Computed values

tetragonal AgBi2 [#140] | r2SCAN | K0 65 GPa
monoclinic NaNbV2O8 [#12] | r2SCAN+rVV10 | K0 44 GPa
orthorhombic CsUO3I [#63] | r2SCAN | K0 24 GPa
rhombohedral V3Cr2B12 [#166] | r2SCAN | K0 246 GPa
tetragonal BaTiO3 [#76] | r2SCAN | K0 115 GPa [lab value: BaTiO3 (P4mm): bulk modulus = 161.92 GPa]
tetragonal ScTiW2B6 [#109] | r2SCAN | K0 286 GPa
hexagonal LuAcWO6 [#188] | r2SCAN | K0 128 GPa
CeOF2 [Pnma] | r2SCAN | K0 62 GPa